crystal  system  theory  remark  electric quadrupole interaction constant C_Q(⁶⁷Zn) [MHz]
amorphous In-Ga-Zn-O (In:Ga:Zn = 3:1:1)  Zn atom (bonded to 4 O; to 5 O without the defect; 2.66 Å from the defect) at an O vacancy (charge +2; the missing O was bonded to 2 In and 2 Zn; nearest metals Zn at 2.2 Å, Zn at 2.7 Å, In at 2.9 Å, Ga at 3.1 Å and Ga at 3.1 Å)  HSE06 on r2SCAN geometries  such values missed their lab check; a learned potential made the glass  11.3
amorphous In-Ga-Zn-O (In:Ga:Zn = 4:1:1)  Zn atom (bonded to 4 O; to 5 O without the defect; 3.53 Å from the defect) at interstitial H (charge -1; as a hydroxyl; nearest metals Ga at 2.5 Å, In at 2.6 Å, In at 2.7 Å, Ga at 2.8 Å and In at 3.1 Å)  HSE06 on r2SCAN geometries  such values missed their lab check; a learned potential made the glass; metals trap two of the electrons, and in HSE06 such forms are almost never as stable as charge +1; includes a lasting rearrangement of the glass  -31.5